Computed values

With r2SCAN+SOC, we obtain for C18H12AgS12 (space group P-1) a calculated E_gap of 0.00 eV.

With evGW@r2SCAN, we obtain for rhombohedral lithium bismuth oxide LiBiO3 (space group R3c) a calculated E_gap of 2.06 eV. Experimentally, LiBiO3 (Pccn) has an optical gap of 1.63 eV (diffuse reflectance).